DFT results

When N4O2TiZr3 (No. 8) is calculated with optB88-vdW (remark: doubtful: it includes the strain energy of another functional's geometry), the mixing enthalpy with respect to C2/m Ti2N2O and C2/m Zr2N2O is -7.340 meV atom⁻¹.
We ran PBEsol on N4O2Ti3Zr (No. 8) (remark: doubtful: the cell and its end members may not have kept one structure) and found that its mixing enthalpy with respect to C2/m Ti2N2O and C2/m Zr2N2O is -7.582 meV atom⁻¹.